Relaxed structures from a DFT study of a regular Si-O bond near the interface of nitrided SiO2 on Si(001)

They can include metastable forms and reference structures, such as a clean host or a free molecule. Learned potentials proposed many of the starting structures, and made any amorphous part.

A reaction's end (H7N9O80Si169), relaxed in r2SCAN:
265
Lattice="12.1738 0 0 0 12.1738 0 0.1774 0.0424 29.7856" pbc="T T T"
O 0.748 5.768 0.13
O 4.863 9.85 0.17
O 7.215 2.591 0.303
Si 10.699 11.725 0.337
Si 1.617 0.289 0.367
Si 8.764 3.048 0.554
O 1.291 3.409 0.638
Si 4.035 5.383 0.551
Si 10.768 7.877 0.595
Si 6.36 10.367 0.614
Si 5.781 1.912 0.662
Si 8.488 6.996 0.731
Si 3.415 9.283 0.718
Si 0.076 6.338 1.558
Si 9.793 1.262 1.736
Si 1.415 2.209 1.746
Si 10.944 9.874 1.806
Si 4.855 3.663 1.9
Si 8.611 4.963 1.885
Si 3.754 7.293 1.87
Si 7.348 8.645 1.905
Si 6.103 0.038 2.004
Si 2.419 10.937 1.968
Si 11.645 1.843 3.101
Si 10.559 5.439 3.09
Si 1.839 6.756 3.122
Si 8.027 0.618 3.218
Si 6.737 4.322 3.197
Si 5.554 7.919 3.241
Si 9.166 9.285 3.245
Si 0.595 10.303 3.245
Si 3.08 2.971 3.251
Si 4.24 11.643 3.301
Si 9.856 7.327 4.445
Si 0.034 0.026 4.53
Si 7.377 2.475 4.535
Si 11.055 3.649 4.523
Si 2.429 4.884 4.486
Si 6.145 6.106 4.598
Si 1.251 8.506 4.586
Si 4.897 9.76 4.569
Si 3.699 1.247 4.689
Si 8.578 11.028 4.659
Si 9.206 3.08 5.891
Si 0.661 4.279 5.913
Si 4.268 5.489 5.882
Si 8.024 6.722 5.867
Si 11.6 7.917 5.919
Si 3.085 9.135 5.928
Si 6.722 10.38 5.939
Si 1.835 0.621 5.954
Si 5.572 1.861 5.95
Si 10.428 11.613 5.96
Si 6.138 0.023 7.307
Si 9.802 1.268 7.287
Si 1.258 2.47 7.294
Si 4.914 3.691 7.277
Si 8.598 4.909 7.262
Si 0.044 6.101 7.279
Si 3.69 7.302 7.278
Si 7.372 8.533 7.255
Si 11.017 9.752 7.286
Si 2.469 10.957 7.288
Si 7.98 0.629 8.637
Si 3.091 3.071 8.647
Si 6.75 4.314 8.622
Si 10.405 5.515 8.648
Si 5.535 7.915 8.618
Si 9.18 9.15 8.636
Si 4.298 11.581 8.642
Si 11.615 1.869 8.657
Si 1.868 6.708 8.65
Si 0.666 10.338 8.659
Si 3.681 1.233 9.99
Si 7.363 2.469 9.962
Si 11.025 3.703 10.006
Si 2.503 4.902 10.026
Si 6.148 6.124 10.021
Si 9.783 7.334 10.02
Si 1.257 8.515 10.037
Si 4.899 9.736 9.987
Si 8.573 10.969 9.997
Si 12.23 12.186 9.979
Si 5.526 1.855 11.299
Si 9.187 3.094 11.322
Si 6.728 10.346 11.331
Si 10.418 11.57 11.334
Si 1.867 0.604 11.363
Si 0.677 4.286 11.38
Si 4.324 5.544 11.404
Si 7.968 6.722 11.398
Si 11.595 7.932 11.405
Si 3.083 9.127 11.392
Si 9.831 1.26 12.621
Si 6.078 12.184 12.634
Si 1.305 2.442 12.711
Si 4.983 3.679 12.68
Si 8.582 4.873 12.745
Si 7.336 8.555 12.746
Si 2.421 10.941 12.748
Si 12.211 6.093 12.753
Si 3.707 7.359 12.828
Si 10.99 9.779 12.759
Si 7.954 0.661 13.857
Si 11.642 1.816 14.039
Si 3.183 3.054 14.013
Si 4.268 11.557 14.04
Si 6.767 4.254 14.116
Si 10.41 5.419 14.125
Si 1.821 6.732 14.141
Si 9.154 9.185 14.101
Si 5.564 7.981 14.199
Si 0.606 10.357 14.19
Si 8.518 11.132 15.311
Si 3.755 1.23 15.379
Si 7.403 2.361 15.364
Si 2.516 4.839 15.361
Si 9.781 7.289 15.377
Si 12.182 0.052 15.527
Si 11.036 3.567 15.489
Si 6.161 6.053 15.5
Si 1.173 8.523 15.588
Si 4.955 9.883 15.558
Si 5.75 1.282 16.63
Si 1.862 0.92 16.732
Si 9.36 2.412 16.675
Si 0.872 3.868 16.705
Si 4.163 5.814 16.719
Si 7.925 6.985 16.732
Si 6.613 11.222 16.711
Si 10.108 12.178 16.692
Si 3.175 8.885 16.796
Si 11.375 8.069 16.883
H 10.786 9.436 16.944
O 3.688 7.348 17.023
O 7.258 8.501 17.035
O 1.385 2.405 17.278
H 5.574 1.848 17.994
O 0.708 4.886 17.967
O 2.334 12.151 17.994
O 9.02 3.209 18.114
O 4.228 5.146 18.213
N 9.956 11.341 18.243
N 2.986 9.479 18.436
O 0.412 10.484 18.362
N 7.175 10.802 18.378
Si 7.017 9.098 18.547
Si 1.95 10.799 18.809
Si 8.406 6.684 19.025
O 5.529 8.701 18.99
Si 8.473 11.66 19.104
Si 11.196 7.465 19.238
Si 11.203 10.583 19.198
O 8.203 1.086 19.31
O 8.116 8.272 19.436
Si 8.383 2.691 19.516
Si 0.836 5.216 19.543
O 7.145 5.828 19.549
Si 4.042 8.717 19.597
Si 3.802 5.569 19.727
N 9.948 6.208 19.678
O 0.431 6.787 19.731
O 6.904 3.274 19.89
O 3.691 7.168 19.932
N 10.98 9.022 20.049
O 2.336 4.952 20.075
O 11.878 4.342 20.304
O 1.955 11.051 20.404
O 11.361 11.714 20.375
Si 6.541 4.718 20.545
O 8.797 11.145 20.62
Si 10.36 4.802 20.707
O 4.943 4.911 20.677
N 9.392 3.301 20.803
O 3.971 9.569 20.969
Si 10.128 11.686 21.424
H 7.552 9.897 21.583
Si 2.902 10.583 21.631
O 6.606 9.766 21.706
Si 10.761 9.018 21.787
O 7.33 4.979 21.941
H 6.511 8.859 22.012
O 9.847 0.903 22.094
O 9.437 8.21 22.244
Si 9.32 2.403 22.317
O 10.476 5.349 22.253
O 3.488 11.943 22.275
O 10.522 10.504 22.427
O 12.048 8.456 22.594
O 2.139 9.755 22.778
O 7.865 2.237 23.049
O 5.849 0.541 23.057
O 10.396 3.013 23.342
Si 7.05 5.643 23.386
Si 4.319 0.315 23.534
Si 10.993 4.495 23.537
O 5.452 5.551 23.476
O 7.444 7.216 23.513
O 0.428 4.455 23.603
Si 0.946 9.11 23.625
Si 8.772 8.142 23.733
Si 6.99 1.222 23.982
O 2.9 5.245 24.004
O 3.85 1.761 24.148
O 8.449 9.615 24.343
O 7.798 4.788 24.539
O 7.907 0.044 24.555
Si 4.372 5.43 24.642
H 9.678 7.457 24.646
O 1.449 7.914 24.589
O 0.344 10.254 24.582
Si 1.574 4.648 24.715
O 4.179 11.391 24.72
O 10.381 5.034 24.928
O 10.288 11.471 25.103
O 6.188 1.945 25.236
Si 8.74 10.99 25.165
Si 4.628 2.447 25.426
O 1.877 3.299 25.544
O 4.668 4.071 25.475
O 4.507 6.782 25.519
Si 8.979 4.635 25.647
Si 11.656 10.921 25.755
O 1.097 5.659 25.86
O 5.366 9.383 25.887
Si 0.903 7.234 25.954
Si 4.366 10.652 26.127
O 9.051 3.133 26.247
O 11.505 7.462 26.209
Si 5.261 7.861 26.468
O 0.362 12.052 26.495
O 2.982 10.004 26.695
O 8.358 10.761 26.717
O 6.738 7.347 26.793
N 3.771 2.042 26.89
O 8.713 5.639 26.863
O 11.243 9.892 26.925
Si 2.29 2.934 27.071
O 1.697 7.786 27.234
O 9.212 8.188 27.24
O 4.853 11.746 27.238
Si 10.809 8.403 27.318
O 10.797 1.488 27.477
Si 8.145 7.003 27.486
Si 9.393 2.263 27.581
O 1.153 2.026 27.734
Si 2.867 8.75 27.728
Si 12.245 0.847 27.764
N 8.228 1.049 27.848
H 7.263 1.346 27.767
O 4.296 7.967 27.77
Si 4.208 0.842 28.039
O 2.342 4.247 28.046
Si 8.438 11.552 28.128
O 9.535 3.312 28.829
O 11.339 8.073 28.794
O 9.858 11.335 28.904
O 2.945 0.409 28.964
O 5.344 1.476 29.005
O 7.291 10.857 29.032
O 7.931 6.798 29.06
H 5.12 5.623 29.176
O 2.558 9.208 29.233
N 0.212 0.11 29.347
Si 2.094 4.7 29.602

A reaction's end (H7N9O80Si169), relaxed in r2SCAN:
265
Lattice="12.1738 0 0 0 12.1738 0 0.1774 0.0424 29.7856" pbc="T T T"
O 0.736 5.768 0.13
O 4.855 9.848 0.168
O 7.207 2.588 0.305
Si 10.686 11.723 0.331
Si 1.611 0.287 0.366
Si 8.755 3.047 0.559
O 1.278 3.409 0.64
Si 4.024 5.382 0.552
Si 10.753 7.871 0.592
Si 6.351 10.367 0.613
Si 5.773 1.911 0.665
Si 8.473 6.998 0.732
Si 3.408 9.281 0.722
Si 0.064 6.337 1.557
Si 9.784 1.259 1.735
Si 1.405 2.207 1.745
Si 10.934 9.872 1.798
Si 4.845 3.662 1.9
Si 8.598 4.964 1.883
Si 3.746 7.29 1.871
Si 7.337 8.646 1.908
Si 6.094 0.037 2.004
Si 2.412 10.936 1.967
Si 11.636 1.839 3.098
Si 10.548 5.437 3.087
Si 1.829 6.753 3.12
Si 8.018 0.616 3.217
Si 3.07 2.969 3.248
Si 6.727 4.321 3.196
Si 5.545 7.918 3.242
Si 9.159 9.284 3.242
Si 0.584 10.3 3.24
Si 4.231 11.641 3.301
Si 9.846 7.324 4.442
Si 12.198 0.023 4.526
Si 7.368 2.474 4.533
Si 11.045 3.646 4.518
Si 2.419 4.882 4.483
Si 6.136 6.103 4.598
Si 1.24 8.504 4.581
Si 4.887 9.758 4.569
Si 3.689 1.246 4.687
Si 8.57 11.026 4.656
Si 1.825 0.618 5.949
Si 5.562 1.861 5.948
Si 9.197 3.077 5.887
Si 0.65 4.276 5.909
Si 4.259 5.486 5.878
Si 8.016 6.719 5.865
Si 11.591 7.915 5.915
Si 3.074 9.131 5.923
Si 6.714 10.377 5.935
Si 10.419 11.611 5.957
Si 7.363 8.531 7.25
Si 6.13 0.022 7.301
Si 9.794 1.266 7.282
Si 1.249 2.467 7.288
Si 4.902 3.69 7.277
Si 8.59 4.905 7.259
Si 12.207 6.098 7.275
Si 3.68 7.299 7.272
Si 11.007 9.749 7.281
Si 2.458 10.954 7.28
Si 7.972 0.629 8.631
Si 3.078 3.069 8.646
Si 6.741 4.31 8.619
Si 10.395 5.511 8.647
Si 1.858 6.704 8.642
Si 5.527 7.912 8.611
Si 9.17 9.146 8.631
Si 4.288 11.575 8.63
Si 11.608 1.866 8.652
Si 0.655 10.335 8.651
Si 3.674 1.225 9.979
Si 7.356 2.466 9.96
Si 11.017 3.698 10.003
Si 2.484 4.901 10.026
Si 6.138 6.12 10.014
Si 9.769 7.33 10.016
Si 1.246 8.51 10.024
Si 4.89 9.734 9.977
Si 8.566 10.97 9.987
Si 12.226 12.184 9.974
Si 5.517 1.84 11.289
Si 9.181 3.094 11.321
Si 6.722 10.346 11.318
Si 10.409 11.573 11.324
Si 1.866 0.598 11.356
Si 0.658 4.287 11.387
Si 4.313 5.537 11.393
Si 7.954 6.716 11.398
Si 11.586 7.927 11.392
Si 3.071 9.125 11.376
Si 9.829 1.261 12.62
Si 6.077 12.175 12.633
Si 1.308 2.437 12.704
Si 4.971 3.664 12.658
Si 8.573 4.868 12.748
Si 7.321 8.558 12.735
Si 10.987 9.778 12.736
Si 2.424 10.936 12.741
Si 12.172 6.094 12.76
Si 3.687 7.354 12.807
Si 7.953 0.656 13.858
Si 11.645 1.825 14.029
Si 3.189 3.042 14.01
Si 4.277 11.529 14.043
Si 6.752 4.22 14.093
Si 1.802 6.721 14.12
Si 9.154 9.181 14.073
Si 10.366 5.456 14.162
Si 5.538 7.979 14.177
Si 0.598 10.36 14.166
Si 2.502 4.832 15.348
Si 8.555 11.117 15.288
Si 3.784 1.215 15.37
Si 7.407 2.348 15.377
Si 6.119 6.032 15.43
Si 9.684 7.331 15.428
Si 12.189 0.055 15.51
Si 11.044 3.584 15.479
Si 1.125 8.508 15.549
Si 4.942 9.85 15.582
Si 5.786 1.204 16.631
Si 9.391 2.402 16.65
Si 1.88 0.92 16.701
Si 0.88 3.867 16.713
Si 4.152 5.824 16.678
Si 6.681 11.122 16.704
Si 10.124 12.18 16.686
Si 7.799 6.905 16.764
Si 3.093 8.866 16.789
Si 11.348 8.09 16.877
O 3.638 7.34 17.029
H 10.789 9.466 16.953
O 1.396 2.396 17.262
O 6.888 8.187 17.383
H 5.596 1.749 18.003
O 0.765 4.869 17.993
O 2.364 12.144 17.959
O 9.124 3.186 18.106
O 4.311 5.15 18.165
O 0.343 10.592 18.315
N 9.963 11.394 18.254
N 2.772 9.427 18.441
N 7.263 10.734 18.363
Si 7.159 9.015 18.832
O 5.264 9.325 18.769
H 5.287 10.296 18.791
Si 1.868 10.838 18.784
Si 8.605 6.594 18.914
O 8.673 8.242 19.027
Si 8.483 11.682 19.11
Si 11.271 7.486 19.23
Si 11.18 10.618 19.217
O 8.178 1.109 19.317
Si 8.454 2.707 19.501
Si 0.93 5.254 19.553
N 10.109 6.13 19.628
Si 3.903 8.806 19.587
Si 3.933 5.612 19.674
O 7.298 6.008 19.677
O 0.527 6.829 19.709
O 7.013 3.398 19.819
O 3.958 7.231 19.827
O 2.454 5.068 20.061
N 11.074 9.045 20.071
O 12.03 4.356 20.375
O 6.796 8.854 20.444
O 1.9 11.127 20.375
O 11.344 11.74 20.402
Si 6.662 4.81 20.544
O 5.058 4.972 20.639
O 8.791 11.167 20.629
Si 10.479 4.77 20.704
N 9.478 3.28 20.796
H 7.569 8.609 20.963
O 3.875 9.62 20.977
Si 10.112 11.69 21.45
Si 2.792 10.639 21.631
Si 10.739 9.019 21.778
O 7.388 4.956 21.986
O 9.855 0.897 22.153
O 10.511 5.348 22.243
O 9.35 8.257 22.166
Si 9.326 2.403 22.322
O 3.419 11.968 22.295
O 10.525 10.499 22.438
O 11.955 8.399 22.657
O 2.005 9.785 22.732
O 7.839 2.23 23
O 5.811 0.525 23.051
O 10.356 3.034 23.38
Si 7.057 5.635 23.412
Si 4.278 0.328 23.545
O 5.456 5.545 23.468
O 0.413 4.444 23.628
Si 10.981 4.509 23.553
O 7.466 7.198 23.562
Si 0.875 9.095 23.635
Si 8.755 8.181 23.696
Si 6.966 1.23 23.953
O 2.893 5.244 23.995
O 3.828 1.777 24.153
O 8.386 9.646 24.305
O 7.883 0.062 24.544
O 7.767 4.766 24.579
Si 4.367 5.438 24.628
H 9.752 7.566 24.564
O 1.45 7.922 24.584
O 0.301 10.236 24.607
Si 1.572 4.651 24.721
O 4.145 11.394 24.72
O 10.353 5.074 24.927
O 10.255 11.469 25.11
O 6.172 1.962 25.207
Si 8.704 11 25.155
Si 4.617 2.464 25.426
O 4.655 4.086 25.478
O 4.495 6.795 25.499
O 1.877 3.304 25.551
Si 8.968 4.638 25.662
Si 11.62 10.92 25.771
O 1.101 5.669 25.863
O 5.351 9.392 25.88
Si 0.9 7.243 25.951
Si 4.35 10.657 26.129
O 11.502 7.476 26.196
O 9.066 3.136 26.253
Si 5.248 7.866 26.456
O 0.339 12.051 26.494
O 2.97 10.014 26.705
O 8.322 10.766 26.707
O 6.722 7.346 26.786
N 3.77 2.05 26.893
O 8.7 5.634 26.885
O 11.213 9.898 26.948
Si 2.286 2.936 27.076
O 1.684 7.797 27.235
O 9.195 8.185 27.216
O 4.849 11.753 27.232
Si 10.791 8.399 27.312
O 10.793 1.489 27.489
Si 8.127 7.006 27.485
Si 9.389 2.265 27.588
O 1.151 2.02 27.732
Si 2.858 8.754 27.731
Si 12.239 0.846 27.767
N 8.22 1.052 27.843
H 7.256 1.352 27.758
O 4.285 7.968 27.76
Si 4.203 0.846 28.04
O 2.332 4.247 28.052
Si 8.422 11.554 28.121
O 9.527 3.313 28.835
O 11.313 8.05 28.787
O 9.843 11.339 28.897
O 2.94 0.408 28.961
O 5.338 1.475 29.006
O 7.279 10.858 29.03
O 7.912 6.822 29.061
H 5.106 5.621 29.173
O 2.55 9.203 29.238
N 0.205 0.106 29.346
Si 2.082 4.7 29.607

A reaction's end (H7N9O80Si169), relaxed in r2SCAN:
265
Lattice="12.1738 0 0 0 12.1738 0 0.1774 0.0424 29.7856" pbc="T T T"
O 0.748 5.765 0.133
O 4.864 9.848 0.174
O 7.217 2.59 0.307
Si 10.701 11.72 0.339
Si 1.62 0.286 0.372
Si 8.766 3.045 0.56
O 1.291 3.406 0.642
Si 4.035 5.382 0.556
Si 10.767 7.875 0.598
Si 6.362 10.364 0.615
Si 5.783 1.911 0.667
Si 8.488 6.998 0.734
Si 3.418 9.279 0.731
Si 0.076 6.336 1.56
Si 9.793 1.257 1.739
Si 1.414 2.207 1.751
Si 10.945 9.872 1.81
Si 4.854 3.661 1.904
Si 8.61 4.963 1.886
Si 3.757 7.289 1.879
Si 7.348 8.644 1.911
Si 6.105 0.036 2.006
Si 2.421 10.936 1.974
Si 11.644 1.841 3.104
Si 10.558 5.439 3.092
Si 1.838 6.754 3.126
Si 8.027 0.616 3.222
Si 6.737 4.322 3.2
Si 5.556 7.918 3.248
Si 9.167 9.284 3.249
Si 0.594 10.302 3.25
Si 3.079 2.97 3.254
Si 4.242 11.643 3.305
Si 9.854 7.326 4.449
Si 0.032 0.025 4.534
Si 7.376 2.475 4.537
Si 11.052 3.648 4.525
Si 2.427 4.883 4.489
Si 6.145 6.103 4.604
Si 1.249 8.505 4.59
Si 4.895 9.76 4.574
Si 3.698 1.247 4.693
Si 8.576 11.027 4.663
Si 9.204 3.08 5.894
Si 0.657 4.278 5.916
Si 4.266 5.488 5.885
Si 8.023 6.721 5.872
Si 11.598 7.917 5.923
Si 3.083 9.134 5.932
Si 6.72 10.38 5.944
Si 1.833 0.621 5.958
Si 5.57 1.863 5.954
Si 10.425 11.613 5.965
Si 6.135 0.024 7.31
Si 9.798 1.268 7.29
Si 1.255 2.47 7.296
Si 4.91 3.692 7.283
Si 8.596 4.908 7.267
Si 12.213 6.1 7.284
Si 3.687 7.302 7.281
Si 7.369 8.533 7.258
Si 11.013 9.752 7.289
Si 2.466 10.957 7.291
Si 7.976 0.631 8.641
Si 6.746 4.315 8.626
Si 5.532 7.916 8.621
Si 9.176 9.149 8.639
Si 4.294 11.582 8.643
Si 11.612 1.87 8.659
Si 3.085 3.072 8.653
Si 10.4 5.513 8.655
Si 1.864 6.707 8.652
Si 0.661 10.34 8.661
Si 12.228 0.016 9.982
Si 3.679 1.233 9.993
Si 7.359 2.471 9.968
Si 11.019 3.701 10.012
Si 2.493 4.903 10.033
Si 6.142 6.125 10.024
Si 9.774 7.333 10.024
Si 1.25 8.514 10.034
Si 4.895 9.738 9.988
Si 8.57 10.971 9.997
Si 5.522 1.857 11.303
Si 9.182 3.095 11.332
Si 6.725 10.349 11.332
Si 10.413 11.575 11.333
Si 1.865 0.607 11.367
Si 0.666 4.287 11.39
Si 4.318 5.543 11.405
Si 7.959 6.721 11.407
Si 11.589 7.933 11.403
Si 3.075 9.131 11.387
Si 9.825 1.258 12.629
Si 6.082 12.187 12.637
Si 1.307 2.445 12.72
Si 4.98 3.681 12.684
Si 7.328 8.56 12.75
Si 2.419 10.942 12.749
Si 8.574 4.872 12.755
Si 12.184 6.094 12.76
Si 3.695 7.362 12.819
Si 10.987 9.782 12.751
Si 7.952 0.656 13.873
Si 11.64 1.819 14.039
Si 3.188 3.058 14.026
Si 4.269 11.563 14.036
Si 6.763 4.243 14.125
Si 1.807 6.729 14.127
Si 9.156 9.19 14.094
Si 10.382 5.442 14.152
Si 5.543 7.986 14.193
Si 0.597 10.363 14.184
Si 8.52 11.117 15.318
Si 3.773 1.23 15.386
Si 7.397 2.35 15.387
Si 2.496 4.848 15.365
Si 9.728 7.317 15.409
Si 12.176 0.054 15.528
Si 11.029 3.573 15.485
Si 6.153 6.06 15.483
Si 1.124 8.504 15.568
Si 4.937 9.887 15.557
Si 5.771 1.219 16.646
Si 1.868 0.923 16.716
Si 9.37 2.407 16.674
Si 0.86 3.866 16.71
Si 4.157 5.824 16.698
Si 6.64 11.134 16.747
Si 10.105 12.175 16.702
Si 7.86 7.006 16.77
Si 3.108 8.9 16.76
Si 11.353 8.066 16.901
O 3.742 7.393 17.025
H 10.785 9.44 16.983
O 1.387 2.404 17.267
O 7.114 8.419 17.269
H 5.261 8.185 17.918
H 5.578 1.793 18.006
O 0.707 4.867 17.986
O 2.347 12.158 17.981
O 9.076 3.206 18.12
O 4.246 5.195 18.21
O 0.381 10.538 18.34
N 9.952 11.372 18.264
N 2.889 9.461 18.424
N 7.202 10.785 18.394
O 5.367 8.64 18.775
Si 1.911 10.828 18.796
Si 7.118 9.106 18.917
Si 8.526 6.622 18.969
Si 8.463 11.688 19.125
O 8.522 8.236 19.241
Si 11.192 10.596 19.211
O 8.177 1.116 19.327
Si 11.242 7.451 19.256
Si 8.408 2.714 19.516
Si 0.862 5.187 19.561
O 7.189 5.977 19.63
Si 3.897 8.709 19.607
Si 3.812 5.562 19.733
N 10.041 6.129 19.653
O 0.48 6.766 19.747
O 6.953 3.379 19.838
O 3.628 7.163 19.959
O 2.369 4.905 20.073
N 11.059 9.023 20.069
O 11.942 4.298 20.355
O 1.942 11.075 20.392
O 11.37 11.723 20.389
Si 6.589 4.796 20.547
O 6.733 9.261 20.536
O 8.809 11.181 20.64
Si 10.416 4.765 20.718
O 4.984 4.962 20.671
N 9.422 3.285 20.814
O 3.975 9.612 20.93
H 7.503 9.215 21.105
Si 10.141 11.694 21.443
Si 2.877 10.598 21.622
Si 10.768 9.02 21.79
O 7.356 4.976 21.965
O 9.886 0.903 22.142
O 9.401 8.248 22.206
Si 9.324 2.395 22.329
O 10.5 5.345 22.254
O 3.472 11.938 22.289
O 10.551 10.505 22.435
O 12.015 8.424 22.641
O 2.117 9.723 22.732
O 7.847 2.215 23.018
O 5.843 0.491 23.082
O 10.363 3.028 23.378
Si 7.066 5.64 23.408
O 5.465 5.559 23.486
Si 4.304 0.307 23.553
O 0.422 4.441 23.622
Si 10.988 4.502 23.555
O 7.488 7.196 23.572
Si 0.941 9.096 23.628
Si 8.782 8.169 23.718
Si 6.987 1.214 23.98
O 2.906 5.236 23.997
O 3.852 1.762 24.149
O 8.408 9.641 24.313
O 7.924 0.063 24.571
O 7.789 4.754 24.557
Si 4.376 5.432 24.642
H 9.76 7.552 24.605
O 1.468 7.918 24.6
O 0.373 10.261 24.581
Si 1.582 4.641 24.717
O 4.14 11.384 24.734
O 10.371 5.059 24.937
O 10.296 11.448 25.097
O 6.186 1.947 25.227
Si 8.742 10.991 25.162
Si 4.629 2.45 25.429
O 1.886 3.293 25.548
O 4.669 4.073 25.477
O 4.498 6.78 25.527
Si 8.977 4.629 25.657
Si 11.668 10.912 25.753
O 1.117 5.656 25.863
O 5.352 9.383 25.887
Si 0.918 7.229 25.961
Si 4.352 10.648 26.141
O 11.519 7.449 26.213
O 9.068 3.128 26.256
Si 5.257 7.86 26.471
O 0.365 12.048 26.496
O 2.973 10.003 26.72
O 8.366 10.756 26.715
O 6.736 7.353 26.794
N 3.776 2.041 26.894
O 8.699 5.63 26.874
O 11.258 9.88 26.921
Si 2.294 2.93 27.076
O 1.702 7.775 27.248
O 9.218 8.179 27.221
O 4.854 11.744 27.242
Si 10.814 8.393 27.314
O 10.801 1.478 27.484
Si 8.143 7.005 27.485
Si 9.4 2.257 27.59
O 1.157 2.021 27.736
Si 2.867 8.743 27.745
Si 12.25 0.84 27.768
H 7.269 1.342 27.784
O 4.3 7.967 27.779
N 8.234 1.043 27.855
Si 4.212 0.842 28.044
O 2.345 4.242 28.052
Si 8.443 11.544 28.128
O 9.541 3.306 28.837
O 11.332 8.069 28.795
O 9.863 11.325 28.904
O 2.95 0.41 28.97
O 5.349 1.475 29.007
O 7.294 10.849 29.031
O 7.933 6.815 29.061
H 5.121 5.623 29.181
O 2.556 9.195 29.251
N 0.216 0.104 29.35
Si 2.094 4.697 29.607
